First-principles data

Hg$_{2}$AsI (space group R3m) was studied in revPBE, where its calculated band gap equals 0.00 eV. Within PBEsol, HfZrVN3 (space group P-3m1) is found to have a density of states within about 0.4 eV of the Fermi level of 0.513 states/eV per atom, a spin polarisation near the Fermi level of 18.65 % and a largest spin moment on one atom of 0.692 μB. LiScAs$_{2}$O$_{7}$ (space group C2) was studied in PBE, where its hole mass (harmonic mean over directions) equals 3.443 m_e. GaAsP$_{2}$Se$_{6}$ (space group P2$_{1}$) (+2% biaxial strain in (100), no Poisson relaxation) was studied in PBEsol, where its mean distance to the nearest neighbour equals 2.292 Å, its shortest distance from Se to its first shell of neighbours equals 2.149 Å and its longest distance from Se to its first shell of neighbours equals 2.519 Å. SnMgO$_{2}$ (space group P2$_{1}$/m) ((001) biaxial strain, ε = -0.5%) was studied in PBEsol, where its lattice constant a equals 4.954 Å, its lattice constant b equals 3.498 Å, its lattice constant c equals 7.478 Å, its density equals 4.602 g/cm³, its mean distance to the nearest neighbour equals 2.035 Å and its shortest distance from Sn to its first shell of neighbours equals 2.136 Å. Pt$_{6}$GeSi$_{2}$ (space group P-6) ((0001) biaxial strain, ε = +1.5%) was studied in r2SCAN, where its lattice constant a equals 6.633 Å, its lattice constant c equals 3.533 Å, its density equals 16.03 g/cm³, its mean distance to the nearest neighbour equals 2.476 Å, its shortest distance from Si to its first shell of neighbours equals 2.439 Å and its longest distance from Si to its first shell of neighbours equals 2.645 Å. W3MoS4Se4 (space group P3m1) (+2.4% uniaxial strain along [1-100]) was studied in HSE06@PBE, where its calculated band gap equals 1.08 eV. Within PET-MAD-S 1.6 (machine-learned potential), PbFCl (space group P6$_{3}$/mmc) (+1% uniaxial deformation along [0001]) is found to have an energy relative to the unstrained cell of 0.243 meV/atom and a uniaxial stress, positive in tension of 0.364 GPa. Within PBEsol, Pb$_{2}$TiSnO$_{6}$ (space group I4mm) (+2% [100] uniaxial strain, lateral dimensions fixed) is found to have an energy relative to the unstrained cell of 3.673 meV/atom and a uniaxial stress, positive in tension of 4.983 GPa. sibirskite (CaHBO$_{3}$) ((001) biaxial strain, ε = +1%) was studied in HSE06@PBE, where its calculated band gap equals 6.63 eV. Ba$_{2}$TiRuO$_{6}$ (space group P4/mmm) was studied in rSCAN, where its density of states within about 0.2 eV of the Fermi level equals 0.147 states/eV per atom and its spin polarisation near the Fermi level equals -81.38 %. Within r2SCAN, LuInSi$_{2}$O$_{7}$ (space group C2) is found to have a mean electron effective mass of 0.45 electron masses.